First-principles data

Compound  System  Method  Remark  Ligand uptake energy (negative = exothermic) [eV]
(100) HfF4  reaction Hf* + F* + SiI4(g) → HfI* + SiFI3(g) at a top Hf atom (originally bonded to 6 F), 1.52 nm² surface cell  HSE06-D3(BJ)//r2SCAN+rVV10  not checked against measurements  -0.15
bare wz-ZnO(10-10)  reaction ZnCl2* + CH3CN(g) → ZnCl2(CH3CN)* at a top Zn atom (originally bonded to 3 O), 1.34 nm² surface cell  ωB97M-V//r2SCAN+rVV10  not checked against measurements; a state may be metastable  -0.75
HfF4(100)  reaction Hf(OCH3)* + F* + CH3OH(g) → Hf(OCH3)2* + HF(g) at a top Hf atom (originally bonded to 6 F), 1.52 nm² cell  HSE06-D3(BJ)//r2SCAN+rVV10  not checked against measurements; a state may be metastable  0.23
pristine bixbyite In2O3(111) surface  reaction In(OCH3)2* + CH3OH(g) → In(OCH3)3* + H* (on O) at a top In atom (originally bonded to 5 O), 1.78 nm² surface cell  r2SCAN+rVV10  not checked against measurements; a state may be metastable  -0.98
defective α-AlF3(01-12) surface with one AlF3 added as an ad-unit  reaction Al* + F* + SiH4(g) → AlH* + SiH3F(g) at the added Al atom (originally bonded to 5 F), 1.92 nm² surface cell  r2SCAN+rVV10  not checked against measurements  0.60
bare amorphous Al2O3  reaction Al(OCH3)2* + CH3OH(g) → Al(OCH3)3* + H* (on O) at a top Al atom (originally bonded to 3 O), 1.11 nm² cell  rev-vdW-DF2//r2SCAN+rVV10  not checked against measurements; one patch of a glass that a learned potential made  -0.93
amorphous HfO2 surface with an F coverage of 6.7 nm⁻²  reaction Hf(acac)2* + F* + Hacac(g) → Hf(acac)3* + HF(g) at a top Hf atom (originally bonded to 5 F and 1 O), 1.19 nm² surface cell  rev-vdW-DF2//r2SCAN+rVV10  not checked against measurements; a state may be metastable; crowded by its periodic images; one patch of a glass that a learned potential made; the surface is metastable, as it has a lower form  0.04
fluorinated monoclinic HfO2(-111), with 18.3 F per nm²  reaction HfBr2* + F* + SiBr4(g) → HfBr3* + SiFBr3(g) at a top Hf atom (originally bonded to already come out onto the surface, 6.3 Å from its site, and has 6 F), in a rebuilt form of the surface, 1.31 nm² cell  HSE06-D3(BJ)//r2SCAN+rVV10  not checked against measurements; the surface has many rebuilt forms, and lower ones may exist; the surface is metastable, as it has a lower form  -0.28